Calculated properties

We ran unimolecular rate theory on CCSD(T)//PBE0-D3(BJ) on gaseous Ni(CH2CHCH2)Cp (10 Pa in 100 Pa of N2) (remark: the same calculation in ωB97M-V missed its lab check on main-group rates; the fastest channel needs a change of spin, so may be far slower; a large T1 diagnostic) and found that its lg(k$_{upper}$ / s⁻¹) at 100 °C, one-step unimolecular decomposition, sum over channels is -23.6, its lg(k$_{upper}$ / s⁻¹) at 200 °C, one-step unimolecular decomposition, sum over channels is -14.3, its lg(k$_{upper}$ / s⁻¹) at 300 °C, one-step unimolecular decomposition, sum over channels is -8.2, its lg(k$_{upper}$ / s⁻¹) at 400 °C, one-step unimolecular decomposition, sum over channels is -4.0 and its T at which k$_{uni}$,max = 0.01 s⁻¹ (upper bound, all one-step unimolecular decomposition channels) is 460 °C.

We ran unimolecular rate theory on CCSD(T)//PBE0-D3(BJ) on gaseous CH2CCHCHCHCCH (10 Pa in 100 Pa of N2) (remark: the same calculation in ωB97M-V missed its lab check on main-group rates; faster routes may be missing) and found that its lg(k$_{upper}$ / s⁻¹) at 100 °C, one-step unimolecular decomposition, sum over channels is -31.2, its lg(k$_{upper}$ / s⁻¹) at 200 °C, one-step unimolecular decomposition, sum over channels is -21.1, its lg(k$_{upper}$ / s⁻¹) at 300 °C, one-step unimolecular decomposition, sum over channels is -14.4, its lg(k$_{upper}$ / s⁻¹) at 400 °C, one-step unimolecular decomposition, sum over channels is -9.7 and its T at which k$_{uni}$,max = 0.01 s⁻¹ (upper bound, all one-step unimolecular decomposition channels) is 670 °C.

When gaseous RuH2(PF3)4 (10 Pa in 100 Pa of N2) is calculated with unimolecular rate theory on PBE0-D3(BJ) (remark: the same calculation in ωB97M-V missed its lab check on main-group rates), the lg(k$_{upper}$ / s⁻¹) at 200 °C, one-step unimolecular decomposition, sum over channels is -0.5 and the lg(k$_{upper}$ / s⁻¹) at 300 °C, one-step unimolecular decomposition, sum over channels is 2.6.

We ran unimolecular rate theory on ωB97M(2)//PBE0-D3(BJ) on gaseous cyclo[C(CHCHO)CHCHCHCH] (10 Pa in 100 Pa of N2) (remark: the same calculation in ωB97M-V missed its lab check on main-group rates; faster routes may be missing) and found that its lg(k$_{upper}$ / s⁻¹) at 100 °C, one-step unimolecular decomposition, sum over channels is -26.7, its lg(k$_{upper}$ / s⁻¹) at 200 °C, one-step unimolecular decomposition, sum over channels is -17.5, its lg(k$_{upper}$ / s⁻¹) at 300 °C, one-step unimolecular decomposition, sum over channels is -11.4, its lg(k$_{upper}$ / s⁻¹) at 400 °C, one-step unimolecular decomposition, sum over channels is -7.2 and its T at which k$_{uni}$,max = 0.01 s⁻¹ (upper bound, all one-step unimolecular decomposition channels) is 585 °C.

When gaseous Ru(Me-amd)2(CO)2 (10 Pa in 100 Pa of N2, Me-amd: N,N'-dimethylacetamidinate) is calculated with unimolecular rate theory on r²SCAN-D4//PBE0-D3(BJ) (remark: the same calculation in ωB97M-V missed its lab check on main-group rates), the lg(k$_{upper}$ / s⁻¹) at 200 °C, one-step unimolecular decomposition, sum over channels is -1.7.

We ran unimolecular rate theory on ωB97M-V//PBE0-D3(BJ) on gaseous Pt(PF3)4 (10 Pa in 100 Pa of N2) (remark: this method missed its lab check on main-group rates) and found that its lg(k$_{upper}$ / s⁻¹) at 100 °C, one-step unimolecular decomposition, sum over channels is 4.4.

When gaseous BH2N(C(CH3)(NCH3))(CH3) (10 Pa in 100 Pa of N2) is calculated with unimolecular rate theory on ωB97M(2)//PBE0-D3(BJ) (remark: the same calculation in ωB97M-V missed its lab check on main-group rates; faster routes may be missing), the lg(k$_{upper}$ / s⁻¹) at 100 °C, one-step unimolecular decomposition, sum over channels is -18.4, the lg(k$_{upper}$ / s⁻¹) at 200 °C, one-step unimolecular decomposition, sum over channels is -10.6, the lg(k$_{upper}$ / s⁻¹) at 300 °C, one-step unimolecular decomposition, sum over channels is -5.5 and the lg(k$_{upper}$ / s⁻¹) at 400 °C, one-step unimolecular decomposition, sum over channels is -1.9.